| Crystal | Symmetry | System | Method | Remark | Result |
|---|---|---|---|---|---|
| Ta7Nb2(0001) surface | No. 164 | Nb-terminated, with Ta beneath | r2SCAN | - | work function 3.72 eV |
| CsSb2F7(010) surface | No. 15 | terminated by 2 F, with F beneath, from the bulk band edges | r2SCAN | - | ionization potential 7.36 eV |
| Ni7PtSi8 | No. 2 | isolated V solute atom | r2SCAN | it replaces Ni; with a chemical potential of -0.85 eV for the replaced atom | heat of solution from its element 0.00 eV |
| TlPtSe | No. 12 | - | r2SCAN+rVV10 | - | volume 24.6 Å³/atom |
| rhombohedral LiTaO3 | No. 161 | Si_i diffusion, 2+ charge state | r2SCAN | - | migration barrier (in all three dimensions) 2.81 eV |
| zircon-type HfSiO4 | - | P replacing Si neighboring Y replacing Hf (P_Si–Y_Hf) | HSE06 | - | net spin moment (charge +1) 1 μB; net spin moment (charge 0) 0 μB; net spin moment (charge -2) 0 μB |
| CmI3 | No. 148 | - | r2SCAN+rVV10 | - | volume 43.9 Å³/atom |
| Ti3O2(0001) surface | No. 167 | O-terminated, with 3 Ti beneath | r2SCAN | - | surface energy 2.12 J/m2 |
| VOF2 | P1 | (010) surface, ending in F over F and V2OF, from the bulk band edges | HSE06 | - | ionization potential 7.88 eV |
| YI3(0001) surface | No. 148 | terminated by 3 I, with 2 Y beneath | r2SCAN+rVV10 | - | cleavage energy 12.1 meV/Å²; tensile surface stress averaged over directions 0.0 N/m |
| BaPd2SbP(101) surface | No. 139 | terminated by a half-occupied layer of Pd, with Ba beneath | r2SCAN | - | outer atoms move out from slab middle (Pd) -0.26 Å |
| MgMo2O4(100) surface | No. 227 | terminated by a half-occupied layer of Mo2O4, with Mg beneath | r2SCAN+U | - | computed gap at face 1.61 eV |
| beta-Sr2SiO4 | P21/c | neutral Si vacancy, Si-rich | r2SCAN | - | formation energy 12.38 eV |
| Zn2Si2SbAs3 | C2 | (11-1) surface, ending in ZnAs over SiAs and, on the other side, ending in ZnSiSbAs over SiAs | r2SCAN | - | mean surface energy 0.72 J/m²; empty surface states below conduction bottom 0.55 eV; mean tensile surface stress averaged over directions 0.8 N/m |
| wurtzite GaN | P63mc | Be on Ga's site next to Cd on Ga's site | r2SCAN | the host may rearrange around Be_Ga–Cd_Ga(+1) | binding energy (positive if they attract) (Be_Ga(0) + Cd_Ga(+1) → Be_Ga–Cd_Ga(+1)) -0.02 eV |
| bixbyite Sc2O3 | No. 206 | Sc-vacancy-assisted migration of Sc-site In, 3- charge state | r2SCAN | - | migration barrier (in all three dimensions) 2.40 eV; top of the highest hop in which the guest moves 2.25 eV |
| Mg4TiN4(-221) surface | No. 2 | Mg4TiN4-terminated, with Mg4TiN4 beneath | r2SCAN | - | outer atoms move out from slab middle (Ti) -0.04 Å |
| Ag6CoF12(10-11) surface | No. 148 | terminated by 2 F, with Ag beneath | r2SCAN | - | moment within spheres of topmost atoms (Ag) 0.31 μB |
| AlSiSe3 | No. 162 | S replacing Se (S_Se), in the growth that favours it most | r2SCAN+rVV10 with HSE06 band edges | - | formation energy with Fermi level in mid gap 0.19 eV |
| Nb3Te2 | No. 139 | - | r2SCAN+rVV10 | - | layer strain when freed 0.0 %; layer spacing in the crystal 9.19 Å; shortest contact between layers 4.07 Å |
| CuMg2AlSe4 | No. 121 | Mg on the Al site (Mg_Al) | r2SCAN with HSE06 band edges | further charges may be stable | transition level above valence band (0/-1) 0.63 eV; transition level below conduction band (0/-1) 2.09 eV |
| Te4O9 | R-3 | (0001) surface, ending in 3 O over 3 Te, 3 O and 3 O | r2SCAN+rVV10 | - | outer atoms move out from slab middle (O) 0.05 Å |
| Zn3O(SO4)2 | P21/m | Zn vacancy, site 2e at 0.37 0.25 0.26 | r2SCAN with HSE06 band edges | further charges may be stable | unpaired electrons (charge -1) 1; unpaired electrons (charge -2) 0.00 |
| AgCu2SbS4 | No. 121 | Cr replacing Cu (Cr_Cu), in the growth that favours it most | r2SCAN with HSE06 band edges | further charges may be stable | formation energy with Fermi level in mid gap 2.94 eV |
| Ba4Hf3O10 | No. 139 | vanadium replacing Hf, site 4e at 0 0 0.14 | r2SCAN with HSE06 band edges | - | transition level above valence band (+1/0) 2.22 eV; transition level below conduction band (+1/0) 2.97 eV; transition level above valence band (0/-1) 3.16 eV; transition level below conduction band (0/-1) 2.03 eV; transition level above valence band (-1/-2) 4.08 eV; transition level below conduction band (-1/-2) 1.11 eV |
| Ca3AlP3(101) surface | No. 62 | terminated by Ca (out of CaP), with P (out of CaP) and Ca beneath | r2SCAN | - | surface energy 0.78 J/m2 |
| monoclinic NaSbS2 | - | Sb vacancy (V_Sb) | HSE06 | further charges may be stable | transition level above valence band (+1/-3) 0.53 eV; transition level below conduction band (+1/-3) 1.05 eV |
| WCoP2 | P63/mmc | (0001) surface, ending in P over W | r2SCAN | - | work function 5.78 eV |
| LaCu2Ge2(101) surface | No. 139 | terminated by a half-occupied layer of La, with Cu beneath | r2SCAN | - | surface energy 1.33 J/m2 |
| GeSiS3(110) surface | No. 14 | Ge-terminated, with 2 S beneath, from the bulk band edges | HSE06 | - | ionization potential 5.98 eV |
| τ-boride Ni20AlB14(100) surface | - | B-terminated, with 4 B beneath | r2SCAN | - | tensile surface stress averaged over directions 3.4 N/m |
| CdSiN2 | Pna21 | (100) surface, ending in N over CdSi | r2SCAN | - | computed gap at face 1.53 eV |